Simulation summary

BaLaY3Si3O13 (P63), (10-12) surface | r2SCAN | surface formation energy: 0.93 J/m^2
(01-1)-oriented Zn(OH)<sub>2</sub>·H<sub>2</sub>O surface (P1, No. 1) | r2SCAN | surface formation energy: 0.28 J/m^2
(01-11)-oriented Mo1 Pa1 Re1 U3 surface (P3m1, No. 156) | r2SCAN+rVV10 | surface formation energy: 2.53 J/m^2
(10-14)-oriented C2 N6 Si3 surface (R-3c, No. 167) | r2SCAN | surface formation energy: 0.48 J/m^2
TiNb2 (P21/m), (210) surface | r2SCAN+rVV10 | surface formation energy: 2.53 J/m^2
(001)-oriented Ge9 K4 Sn12 Zn2 surface (P4<sub>2</sub>/mmc, No. 131) | r2SCAN (remark: may be polar) | surface formation energy: 0.66 J/m^2
LaPd2Cd3 (P6/mmm), (11-20) surface | PBEsol | surface formation energy: 0.96 J/m^2
(100)-oriented Al8 As1 Ca12 Sb15 surface (Pm, No. 6) | r2SCAN | surface formation energy: 0.65 J/m^2
Ti4NbN5 (C2/m), (101) surface | r2SCAN | surface formation energy: 1.43 J/m^2
(132)-oriented Cd2 O3 Zn1 surface (Imm2, No. 44) | r2SCAN | surface formation energy: 0.95 J/m^2
(0001)-oriented Ag2 Nb1 O6 Sb1 surface (R3, No. 146) | r2SCAN | surface formation energy: 0.39 J/m^2
(103)-oriented Ni2 P2 Sr1 surface (I4/mmm, No. 139), NSP calculation | r2SCAN | surface formation energy: 0.76 J/m^2
(110)-oriented Ag1 In1 Se4 Sn1 surface (I-4, No. 82) | r2SCAN+rVV10 | surface formation energy: 0.59 J/m^2
(102)-oriented Ba2 Pd1 surface (I4<sub>1</sub>/amd, No. 141) | PBEsol | surface formation energy: 0.45 J/m^2
trifluoramine oxide (NOF<sub>3</sub>) (Cc, No. 9), (11-1) facet | r2SCAN+rVV10 | surface formation energy: 0.09 J/m^2
Tl5SrTiTaSe8 (P2), (011) surface | r2SCAN+rVV10 | surface formation energy: 0.35 J/m^2
(211)-oriented As4 Be1 Sn2 Zn1 surface (I-4, No. 82) | r2SCAN | surface formation energy: 0.74 J/m^2
(0001)-oriented Sb5 Te4 surface (P-3m1, No. 164) | r2SCAN+rVV10 | surface formation energy: 0.26 J/m^2
MgSiAs2 (C222), (301) surface | r2SCAN | surface formation energy: 0.75 J/m^2
(103)-oriented Ag1 Au1 Si1 Te4 Zn1 surface (I-4, No. 82) | r2SCAN | surface formation energy: 0.27 J/m^2
(302)-oriented B1 F6 P1 surface (P2<sub>1</sub>3, No. 198) | r2SCAN+rVV10 | surface formation energy: 0.04 J/m^2
(10-1)-oriented Cr2 O5 Ti1 surface (C2/c, No. 15), alternative termination | r2SCAN+U (remark: may be polar) | surface formation energy: 1.55 J/m^2
(100)-oriented Ba2 O16 Te7 surface (C2, No. 5) | r2SCAN | surface formation energy: 0.30 J/m^2
(201)-oriented Cl5 Hg2 Tl1 surface (P2<sub>1</sub>/m, No. 11) | r2SCAN+rVV10 | surface formation energy: 0.26 J/m^2